DFT results

Formula  Symmetry  Theory  Maximum local magnetic moment [Bohr magnetons]  Saturation magnetisation μ_0M_s [T]  Absolute value of the spin polarization at E<sub>F</sub> [%]  Energy gain of the FM state over the most stable alternative spin configuration [meV per magnetic atom]
PuScNi<sub>3</sub>Ga  P-3m1  GGA-PBE  4.77  0.00  0.0  -32